First-principles data

- BaZnAl3 (#119): DFT (PBEsol) (remark: without LO-TO splitting) ω_max(Γ) 311 cm⁻¹
- MgZn2S2Se (Imm2): PET-OMat-S (machine-learned potential) (remark: without LO-TO splitting) ω_max(Γ) 354 cm⁻¹